r²SCAN+rVV10//rev-vdW-DF2 run on reaction TiCp(NH)Cl2* → TiCpNCl2* + H* on N/Ti-terminated TiN(100) (remark: this method puts whole depositions too far uphill) finished: reaction energy (each species adsorbed separately) = 0.45 eV
r2SCAN meta-GGA run on magnesium- and titanium-codoped wurtzite GaN, with 16.7% and 16.7% of cation sites occupied, respectively, (0001)-oriented film at 0% biaxial strain, single Ga32Mg8Ti8N48 special quasirandom structure, monodomain (remark: the same calculation in r2SCAN+rVV10 missed its lab check) finished: piezoelectric constant d33,f of a clamped film (along its normal) = 3.71 pm/V
r2SCAN meta-GGA run on amorphous InGaZnO4 (a-InGaZnO4), O atom (bonded to 1 Ga and 3 Zn; 2.87 Å from the defect) at an O vacancy holding two H (charge 0; as two H on metals; the missing O was bonded to 1 In, 1 Ga and 1 Zn; nearest metals Ga at 1.8 Å, Zn at 2.2 Å, In at 2.3 Å, Zn at 2.8 Å and Ga at 3.6 Å) (remark: not checked against measurements; a learned potential made the glass; includes a lasting rearrangement of the glass; with the core hole its sign may differ) finished: initial-state O 1s binding-energy shift (relative to its element's mean in the defect-free film) = 0.18 eV, initial-state O 1s binding-energy shift (relative to the same atom without the defect) = -0.09 eV
r2SCAN meta-GGA run on MgO (magnesium oxide) in Fm-3m, cubic, complex of a sodium dopant on a magnesium site and an oxygen vacancy (NaMg–VO), most favourable atomic arrangement for each defect charge (remark: not checked against measurements) finished: relaxation volume (charge +1, Fermi level at the valence band top) = 8.1 Å³, relaxation volume (charge +1, Fermi level at the conduction band bottom) = 17.9 Å³, slope of the formation energy with tensile biaxial strain in the (001) plane (charge +1, Fermi level at the valence band top, minimum over orientations) = -168 meV/%, slope of the formation energy with tensile biaxial strain in the (001) plane (charge +1, Fermi level at the valence band top, maximum over orientations) = -92 meV/%, slope of the formation energy with tensile strain under uniaxial stress along [110] (charge +1, Fermi level at the valence band top, minimum over orientations) = -80 meV/%, slope of the formation energy with tensile strain under uniaxial stress along [110] (charge +1, Fermi level at the valence band top, maximum over orientations) = -44 meV/%
CCSD(T)//ωB97X-D3(BJ) run on the gas-phase dissociative ionization e⁻ + Rh(NO) → Rh + NO⁺ + 2 e⁻ (remark: not checked against measurements; some of this molecule's thresholds have a large triples correction; a ground state's spin is unsure; an atom's spin-orbit lowering may be too small) finished: thermochemical threshold energy at 0 K = 12.00 eV
GGA-PBEsol run on BaTiO3 (barium titanate) in P4mm, tetragonal, tetragonal perovskite structure, in shear on (010) along [001], other stresses relaxed (remark: the same calculation in r2SCAN missed its lab check; in r2SCAN the structure is unstable, or nearly so, even before it's strained; earlier instabilities weren't tested) finished: ideal shear strength (first peak of the true stress) = 10.4 GPa
ωB97M-V//r²SCAN+rVV10 run on β-Si3N4(0001) with 6.0 OH and 6.0 NH per nm², bis(ethylcyclopentadienyl)ruthenium adsorbed, 1.50 nm² cell (remark: not checked against measurements; the slab has a lower form) finished: molecular adsorption energy (negative if bound) = -0.98 eV
LDA on r²SCAN+rVV10 geometries run on a free-standing (001) film of 2 cation layers cut from monoclinic (P21/c) Hf0.5Zr0.5O2, Hf and Zr in alternate planes, with 2 H2O taken up on each face per 27 Å² cell (remark: not checked against measurements) finished: energy relative to the bulk monoclinic (P21/c) phase and free H2O at 0 K = -313.7 meV per cation, energy of the crystal that it was cut from relative to the bulk monoclinic (P21/c) phase = 0.3 meV per cation
RPBE//rev-vdW-DF2 run on step in which adsorbed Al(C2H5)3 and adsorbed CuI react to give adsorbed Al(C2H5)3I and adsorbed Cu on Al-terminated θ-CuAl2(001) (remark: this method puts whole depositions too far uphill; the surface itself rearranges) finished: reaction energy (each species adsorbed separately) = 0.27 eV
r²SCAN + one-dimensional multiphonon theory with HSE06 coupling run on wurtzite zinc oxide, nitrogen dopant on an oxygen site (NO), μ_tot(q = 0) = 1 μB, μ_tot(q = -1) = 0 μB (remark: this level is far from its measurements; from an extrapolated curve; other routes probably dominate; near or past the s-wave limit, so it only shows fast capture; depends on where the coupling is taken; such values missed their lab check badly, and real capture can be far faster) finished: direct multiphonon capture cross-section at 300 K (hole capture at charge -1) = 9.9e-14 cm²
LAK + Boltzmann transport with a constant mean free path run on hexagonal barium titanium sulfide in P63/mmc, hexagonal, cell and coordinates from the r²SCAN meta-GGA (remark: the same calculation in r2SCAN missed its lab check; its Fermi surface is small, so slight doping could change this greatly; it has a gap, or nearly one, in some functional, so may be no metal; may not be converged) finished: apparent carrier density from the size of the mean Hall coefficient at 295 K = 0.0239 ×10²² cm⁻³, Hall mobility at 295 K per nm of mean free path = 2.77 cm²/(V s)
harmonic transition-state theory on optB88-vdW//rev-vdW-DF2 run on reaction AlH(Cp)* → AlH* + (Cp)* on Al/Ni-terminated NiAl(110) (remark: the same calculation in rev-vdW-DF2 missed its lab check on barriers; the barrier may be too low, as DFT didn't follow the whole path) finished: log10 of the forward rate constant in s⁻¹ (200 °C) = -1.3, log10 of the forward rate constant in s⁻¹ (300 °C) = 1.1, log10 of the forward rate constant in s⁻¹ (400 °C) = 2.7, log10 of the backward rate constant in s⁻¹ (300 °C, per site at unit coverages) = 5.0